formula & system & method & remark & result \\
\hline
methylated amorphous SiO2 (a model of SiOCH), with 2.8 Si-CH3 and 1.4 OH per nm², carrying the product of C-H* + RuO4 → C-(RuO4·H)* & reaction RuO2(OH)(μ-O)* + H2 → RuHO(OH)2(μ-O)*, slab cell with a surface area of 1.45 nm² & r²SCAN+rVV10 & not checked against measurements; one patch of a glass that a learned potential made; the slab may have a lower form & activation energy from the adsorbed state 1.11 eV; TS energy relative to separated reactants 1.03 eV; E(adsorbed products) − E(separated reactants) -0.86 eV \\
silicon (100)-(2×1) surface, dimer dangling bonds each saturated by one H & reaction Si-H* + CoCp2 → Si-Co(C5H5)* + CpH (ligand exchange on a hydrogen-ended surface), lateral cell area of 1.18 nm² & RPBE//r²SCAN+rVV10 & not checked against measurements; a spin crossing wasn't calculated & activation barrier relative to the adsorbed state 1.52 eV; transition state energy with respect to the isolated reactants 1.79 eV; reverse barrier relative to an intermediate state 0.47 eV \\
amorphous Si₃N₄ with surface densities of 4.3 NH₂ and 4.3 NH per nm² & reaction N-H* + Hf(MeCp)2Me(OMe) → N-Hf(MeCp)2Me* + MeOH (Hf(MeCp)2Me(OMe) = methoxo(methyl)bis(methylcyclopentadienyl)hafnium), slab cell with a surface area of 1.16 nm² & optB88-vdW//r²SCAN+rVV10 & r2SCAN+rVV10 missed its lab check on barriers; its edge-sharing tetrahedra may be unusually reactive; one patch of a glass that a learned potential made; the slab has a lower form & activation energy from the adsorbed state 1.00 eV; TS energy relative to separated reactants -0.23 eV \\
hydroxylated m-ZrO₂(1̄11), OH_br density = 4.5 nm⁻² (br = bridging) & reaction O-H* + ZrCp(NMe2)3 → O-Zr(C5H5)(NMe2)2* + HNMe2 (first ligand exchange), lateral cell area of 1.33 nm² & ωB97M-V//r²SCAN+rVV10 & r2SCAN+rVV10 missed its lab check on barriers; the saddle covers only part of the step; the saddle may be that of another motion & transition-state energy relative to an intermediate 0.20 eV; transition state energy with respect to the isolated reactants -2.30 eV; reverse barrier from the adsorbed products 0.46 eV; ΔE‡_overall, largest rise from any state to a subsequent one, desorption step included 0.28 eV \\
clean Si(001)-(2×1) & reaction H2O(g) → OH* + H* (dissociative adsorption) at the two atoms of one dimer (bare Ge and bare Ge), lateral cell area of 2.36 nm² & rev-vdW-DF2//r²SCAN+rVV10 & r2SCAN+rVV10 missed its lab check on barriers; the adsorbed state is at another site & activation barrier relative to the adsorbed state 1.07 eV \\
hydroxylated (0001) surface of α-Al₂O₃ with a bridging OH density of 15.3 nm⁻² & reaction O-HfCl3* + H2O → O-HfCl2(OH)* + HCl (co-reactant's ligand exchange; following O-H* + HfCl4 → O-HfCl3* + HCl; the grafted Hf is bonded to one O and two OH of the surface), lateral cell area of 1.37 nm² & RPBE//r²SCAN+rVV10 & r2SCAN+rVV10 missed its lab check on barriers & activation barrier relative to the adsorbed state 0.60 eV; transition state energy with respect to the isolated reactants 0.27 eV; reverse barrier from the adsorbed products 0.13 eV; ΔE‡_overall, largest rise from any state to a subsequent one, desorption step included 0.69 eV \\
clean TiN(100) surface & reaction MoCl5 → MoCl4* + Cl* at a full inhibitor layer of butylamine (bound by BuNH2 → C4H10N* + ½ H2; 5.6 per nm²), slab cell with a surface area of 1.78 nm² & rev-vdW-DF2//r²SCAN+rVV10 & not checked against measurements; from a constrained structure, not a true saddle; the adsorbed precursor is ionized, so this holds only at about one per cell & activation energy from the adsorbed state 0.73 eV \\
otherwise unpassivated GaAs(110) surface & reaction CH3* + H* → CH4(g) (recombinative desorption) at two top atoms that surface each other across a trough (Ga-CH3 and As-H), lateral cell area of 1.35 nm² & ωB97M-V//r²SCAN+rVV10 & r2SCAN+rVV10 missed its lab check on barriers & activation energy barrier (Ea) 1.44 eV; reverse barrier from the adsorbed products 2.22 eV \\
AlN(0001), with NH2 on three in four of the top Al atoms and NH3 on the rest, carrying the product of Ru(tmm)(CO)3 → Ru(tmm)(CO)2* + CO & reaction Ru(tmm)(CO)2* + H2 → Ru(tmm)(CO)2(H2) (which leaves the surface), slab cell with a surface area of 1.00 nm² & rev-vdW-DF2//r²SCAN+rVV10 & not checked against measurements; the polar slab has an unscreened field; the precursor's own reaction is doubtful & activation energy from the adsorbed state 0.77 eV; TS energy relative to separated reactants 0.69 eV; E(adsorbed products) − E(separated reactants) -0.04 eV; E(separated products) − E(separated reactants) 0.40 eV; ΔE_des (gaseous product) 0.43 eV \\
H-covered 4H-SiC(0001) & reaction Al(CH3)3(g) + H* → Al(CH3)2* + CH4(g) (exchange with a surface group; the two bonds swap partners) at a surface Si atom, 0.98 nm² cell & r²SCAN+rVV10 & not checked against measurements & activation barrier relative to the adsorbed state 1.57 eV; transition state energy with respect to the isolated reactants 1.19 eV; reverse barrier from the adsorbed products 1.62 eV; ΔE‡_overall, largest rise from any state to a subsequent one, desorption step included 1.57 eV \\
Mo (110), bare & reaction C2H3O* + H2 → C2H4O + H* at a full inhibitor layer of acetic acid (bound by AcOH → C2H3O* + O* + ½ H2; 3.9 per nm²), slab cell with a surface area of 1.54 nm² & r²SCAN+rVV10 & this method missed its lab check on layers' densities and losses & activation energy from the adsorbed state 0.30 eV; TS energy relative to separated reactants 0.22 eV; E(adsorbed products) − E(separated reactants) -0.51 eV; E(separated products) − E(separated reactants) 1.03 eV; reaction energy from the separated reactants to the separated products, with the surface annealed 0.88 eV; ΔE_des (gaseous product) 1.54 eV \\
anatase TiO₂(001) hydroxylated to 4.7 terminal OH per nm² & etch step *Ti + *OH + HF(g) + H2O(g) → *Ti-F + H2O(g) + H2O(g) (HF turning OH into H2O, with H2O as the proton's relay), A = 1.28 nm² per surface cell & rev-vdW-DF2//r²SCAN+rVV10 & not checked against measurements & activation barrier relative to the adsorbed state 0.62 eV; TS energy relative to separated reactants -0.84 eV \\
bare Co(0001) & reaction Ti(NMe2)4 → Ti(NMe2)3* + NMe2* (Ti(NMe2)4 = tetrakis(dimethylamido)titanium), 0.84 nm² cell & rev-vdW-DF2//r²SCAN+rVV10 & r2SCAN+rVV10 missed its lab check on barriers; crowded by its periodic images; the saddle may be that of another motion & activation energy from the adsorbed state 0.50 eV; TS energy relative to separated reactants -1.29 eV \\
clean Si(001)-2×1 & reaction GeH4(g) → GeH3* + H* (dissociative adsorption; GeH3 goes to the Si atom and H to the As atom) at the two atoms of one dimer (bare Si and bare As), 2.36 nm² cell & rev-vdW-DF2//r²SCAN+rVV10 & r2SCAN+rVV10 missed its lab check on barriers; a lower path may exist & activation barrier relative to the adsorbed state 0.78 eV; transition state energy with respect to the isolated reactants 0.61 eV; overall activation energy, largest rise from any state to a later one 0.78 eV \\
(1̄11) HfF₄ & ligand transfer F* + Hhfac → hfac* + HF, which hands hfac to a top Hf atom (originally bonded to 6 F), A = 1.78 nm² per surface cell & RPBE//r²SCAN+rVV10 & r2SCAN+rVV10 missed its lab check on barriers & activation barrier relative to the adsorbed state 0.35 eV; TS energy relative to separated reactants 0.91 eV; reverse barrier from the adsorbed products 0.51 eV; max_(i<j) (Ej − Ei) along the reaction path, including desorption 0.91 eV \\
amorphous Si₂N₂O surface model with NH₂, OH and NH groups at respective areal densities of 1.7, 3.4 and 3.4 nm⁻² & reaction O-H* + Ge2H6 → O-GeH2(GeH3)* + H2, slab cell with a surface area of 1.18 nm² & r²SCAN+rVV10 & this method missed its lab check on barriers; its edge-sharing tetrahedra may be unusually reactive; one patch of a glass that a learned potential made; the slab has a lower form & activation energy from the adsorbed state 1.73 eV; TS energy relative to separated reactants 1.25 eV \\
bare Ru(0001) facet & reaction NH3 → NH2* + H* (dissociative adsorption), lateral cell area of 1.01 nm² & r²SCAN+rVV10 & this method missed its lab check on barriers & activation barrier relative to the adsorbed state 1.23 eV; transition state energy with respect to the isolated reactants -0.06 eV; reverse barrier 1.44 eV \\
pristine Ge(100) with tilted dimers in a p(2×2) arrangement & reaction SiH2Cl2 → SiH2Cl* + Cl*, slab cell with a surface area of 1.28 nm² & r²SCAN+rVV10 & this method missed its lab check on barriers; a lower path may exist & activation energy from the adsorbed state 0.30 eV; TS energy relative to separated reactants -0.21 eV \\
Cu (111), bare & reaction MoCp2H2 → MoH2(C5H5)* + C5H5* (MoCp2H2 = bis(cyclopentadienyl)dihydridomolybdenum), slab cell with a surface area of 0.88 nm² & RPBE//r²SCAN+rVV10 & r2SCAN+rVV10 missed its lab check on barriers; a higher saddle may lie on the way; the saddle covers only part of the step & activation energy from the adsorbed state 1.57 eV; TS energy relative to separated reactants 1.95 eV \\
hydroxylated monoclinic HfO2(001), with 7.6 bridging OH per nm² & reaction O-H* + ZrCl4 → O-ZrCl3* + HCl (first ligand exchange), lateral cell size 1.06 nm² & rev-vdW-DF2//r²SCAN+rVV10 & r2SCAN+rVV10 missed its lab check on barriers; a higher saddle may lie on the way; a lower path may exist & energy barrier relative to the adsorbed reactants 1.14 eV; ETS relative to the separated reactants -1.35 eV; reverse barrier from the adsorbed products 0.50 eV; effective activation barrier E_eff (maximum height of any state above any preceding state, desorption included) 1.21 eV \\